crystal	system	theory	remark	result
a-HfO2 with an OH site density of 6.7 sites/nm²	reaction RuCp2 → Ru(C5H5)* + C5H5* (RuCp2 = bis(cyclopentadienyl)ruthenium), in-plane cell area 1.19 nm²	optB88-vdW//r²SCAN+rVV10	not checked against measurements; one patch of a glass that a learned potential made	ΔE_r for forming the adsorbed products from the non-interacting reactants 0.85 eV
methylated amorphous SiO2 (a model of SiOCH), with 2.8 Si-CH3 and 1.4 OH per nm², carrying the product of Ru(chd)(CO)3 → Ru(chd)(CO)2* + CO	reaction Ru(chd)(CO)2* + H2 → Ru(chd)(CO)(H2)* + CO, 1.45 nm² cell	ωB97M-V//r²SCAN+rVV10	not checked against measurements; one patch of a glass that a learned potential made; the slab may have a lower form	ΔE_r for forming the adsorbed products from the non-interacting reactants 0.92 eV; energy of the separated products relative to the separated reactants 1.01 eV; reaction energy for desorption of the gaseous product 0.10 eV
amorphous Ta2O5 with 4.7 OH per nm²	reaction Mo(NMe2)4 → Mo(NMe2)3* + NMe2* (with one of the surface's OH2 pulled off it and onto the Mo in the product's settled form; Mo(NMe2)4 = tetrakis(dimethylamido)molybdenum), 1.27 nm² cell	rev-vdW-DF2//r²SCAN+rVV10	not checked against measurements; one patch of a glass that a learned potential made; the slab has a lower form	reaction energy with the products still adsorbed and the surface annealed, referenced to the separated reactants -1.29 eV
dissociation of adsorbed cyclo[C(C(CH2)(CH3))CHCHC(CH2)CHCH] into cyclo[C(C(CH)(CH3))CHCHC(CH2)CHCH]* and H* on Ru(0001)	-	r²SCAN+rVV10//rev-vdW-DF2	not checked against measurements	reaction energy for separately adsorbed reactants and products -0.25 eV
the reaction Mo(N(CH3)2)3* → Mo(N(CH3)2)2* + N(CH3)2* on Mo(321)	-	RPBE//rev-vdW-DF2	this method puts whole depositions too far uphill	reaction energy for separately adsorbed reactants and products -1.60 eV
CH3NC(CH3)NC* + O* -> CH2NC(CH3)NC* + OH* on Rh (111)	-	rev-vdW-DF2	not checked against measurements	reaction energy for separately adsorbed reactants and products 0.09 eV
reaction HCl* → Cl* + H* on Mo/Si-terminated tetragonal MoSi2(110)	-	r²SCAN+rVV10//rev-vdW-DF2	not checked against measurements	reaction energy for separately adsorbed reactants and products -1.17 eV
β-Si3N4(0001) with 6.0 surface NH2 and 6.0 surface NH species per square nanometre	reaction N-H* + N-SiCl3* → (N)2SiCl2* + HCl (later ligand exchange; following N-H* + SiCl4 → N-SiCl3* + HCl; the grafted Si is bonded to one NH of the surface), in-plane supercell area 1.50 nm²	r²SCAN+rVV10	not checked against measurements	energy change of reaction, final state = separated products 1.23 eV; ΔE_rxn (adsorbed products, before desorption) 0.32 eV; energy cost of desorbing the gaseous product from the surface 0.90 eV
mono-H-terminated Si(100)-(2×1) (one H bonded to each dimer atom)	etch step H(g) → H (on its neighbour Ge), with the surface's Si-Ge parted (the first reaction of H• near the Si-Ge back bond of (*Ge)2(*SiH)SiH; Ge in place of two of the site's Si neighbours), 1.18 nm² slab cell	r²SCAN+rVV10	not checked against measurements	reaction energy from the separated reactants to the product -0.89 eV
reaction AlH(N(CH3)2)2* → AlH(N(CH3)2)* + N(CH3)2* on Al/Co-terminated CoAl(110)	-	r²SCAN+rVV10//rev-vdW-DF2	this method puts whole depositions too far uphill; the slab's lower magnetic state isn't used	reaction energy for separately adsorbed reactants and products 0.03 eV
the reaction CH3NC(CH3)N* → CH3C(N)NCH2* + H* on Cu(111)	-	r²SCAN+rVV10//rev-vdW-DF2	not checked against measurements	reaction energy for separately adsorbed reactants and products 0.72 eV
elementary step CH3O* + * → CH3* + O* on tetragonal WSi2(112) with Si termination	-	RPBE//rev-vdW-DF2	not checked against measurements; the surface itself rearranges	reaction energy for separately adsorbed reactants and products -0.87 eV